PtNi3GeSi3 in Pm, at 4 GPa by PBEsol → a 5.232 Å, b lattice parameter 3.414 Å, unit-cell edge length c 5.679 Å, crystal density 8.644 g/cm3, avg. NN distance rNN 2.305 Å, d_min(Ni–first shell) 2.279 Å
NbHfSr2O6 in P4/mmm, tetragonal by rSCAN → heat of formation -3.4 eV per atom
WSiC2 in P63mc, hexagonal, -1.5% (0001) biaxial strain by PBE (remark: without LO-TO splitting) → maximum zone-center phonon frequency (no LO-TO splitting) 793 cm^-1
wurtzite beryllium selenide in P63mc, hexagonal by r2SCAN → directional harmonic mean hole mass ⟨1/mh*⟩⁻¹ 0.456 m_e